Calculated properties

[r2SCAN+rVV10] α-cristobalite SiO2(101) with 4.9 single silanols per nm², gain peak (mostly the O-H stretch of hydrogen-bonded OH bonded to Si; the higher in wavenumber of 2 such) in the infrared difference spectrum (after less before, reacting groups only, field normal to the surface, 20 cm-1 line width) of the step O-H* + RuCpEt(CO)2 → O-Ru(C5H5)(CO)2* + C2H6, 1.6 nm² cell (remark: not checked against measurements; the product may have lower forms): infrared intensity gained (per cell, as that of one line of the same height) = 5.6 km/mol